Formula  System  Theory  Remark  Result
SiO2 on the basal planes of 4H-SiC  Si atom (bonded to 3 O at 1.64 to 1.66 Å and 1 Si at 2.59 Å; 1.9 Å from the defect's centre; 2.1 Å into the amorphous SiO2 from the interface at the Si face (0001) of 4H-SiC) at an O vacancy with added F (charge -1; 0.8 Å into the amorphous SiO2 from the interface at the Si face (0001) of 4H-SiC) in a stack  HSE06 ΔSCF  atoms' shifts narrowly missed their lab check; one small model of the interface; the passivant doesn't stay bonded at the defect; the frozen core made Si's shifts 12% too large in test molecules; includes this model's interface dipole  shift in the silicon 2p core-electron binding energy from its mean inside the pristine 4H-SiC 1.00 eV
Pd atom occupying an W site in amorphous Ru46W28N26  averaged over sites  PBEsol on r²SCAN geometries  not checked against measurements; a learned potential made the glass; only 2 sites gave a value  E_sub with μ_Pd and μ_W set to the bulk elements 1.40 eV
2H-MoTe2 (space group P63/mmc) with O replacing 1% of the Te atoms (2.6×10²⁰ cm⁻³)  layered bulk, neutral dopants in a periodic supercell, undoped r2SCAN+rVV10 lattice parameters, without SOC  LAK on r²SCAN+rVV10 geometries  not checked against measurements  CB velocity ratio (doped/undoped, corrected for zone folding, at the E_F expected for 1 e⁻ per dopant) 0.94; spectral weight of the unfolded conduction band at the hypothetical E_F for n = N_dopant 96 %; proportion of conduction-band wavefunction weight on O sites at E_F assuming one electron per dopant 0.7 %; site-projected conduction-band weight (replaced atom, before doping, at the level reached with one electron per dopant) 0.2 %
OH-terminated α-cristobalite SiO2(101) bearing 4.9 single Si–OH groups per square nanometer  O atom (in C5H5FeO3; bonded to O and C; one of 2 alike) of the adsorbed product of the step O-Fe(C5H5)* + O3 → O-Fe(C5H5O3)* (earlier: FeCp2 binds at O-H and loses Cp as CpH), surface coverage 0.61 nm⁻²  r²SCAN ΔSCF on r²SCAN+rVV10 geometries  not checked against measurements; the product may have lower forms  O 1s initial-state shift vs O bound to O in gaseous O3 -0.99 eV
TiN(111) covered by 2/3 ML O + 1/3 ML OH, both on the N sites that continue the bulk lattice  N atom (in C11H24HfN3, which has no bond to the surface; bonded to 2 C and Hf; one of 2 alike) of reacted HfCp(NMe2)3 (turned into C11H24HfN3 (with H from the slab, with no bond to the surface)), surface coverage 0.62 nm⁻²  r²SCAN ΔSCF on r²SCAN+rVV10 geometries  not checked against measurements; an idealized termination; other products may be lower; the hole is probably overscreened in this small cell; a charge-transfer final state, so the main line may lie higher  core-level N 1s binding-energy shift (relative to N bonded to 2 C and Hf in gaseous HfCp(NMe2)3, a mean over 3 such atoms, after adding the adsorbate-free surface's work function) 0.33 eV; final-state (screening) part of the N 1s shift (relative to N bonded to 2 C and Hf in gaseous HfCp(NMe2)3, a mean over 3 such atoms, after adding the adsorbate-free surface's work function) -1.48 eV
the reaction Mo(NH2)(PF3)3* → Mo(PF3)3* + NH2* on Mo/N-terminated β-Mo2N(001)  -  harmonic transition-state theory on rev-vdW-DF2  this method missed its lab check on barriers  log10 k_f(200 °C) in s⁻¹ 2.5; log10 k_f(300 °C) in s⁻¹ 4.4; log10 k_f(400 °C) in s⁻¹ 5.8; lg(k_rev/s⁻¹) at 300 °C, site-normalised, unit coverages 9.6
elemental silicon  Se_Si–Ni_i pair, total magnetic moment 1 μB for q = +1 and 0 μB for q = 0  hybrid DFT (HSE06)  such barriers missed their lab check, and real ones can be far lower  Marcus barrier height for electron trapping at the defect with charge +1 0.44 eV
subsurface interstitial O under the Mo/Si-terminated tetragonal MoSi2(110) surface  1.9 O atoms/nm², most stable site 2.15 to 4.3 Å deep  rev-vdW-DF2  -  vertical position of O above the clean surface's outermost atoms -3.36 angstrom; distance between O and the closest Si atom 1.80 angstrom; distance between O and the closest Mo atom 2.07 angstrom; net Bader charge of O -1.60 e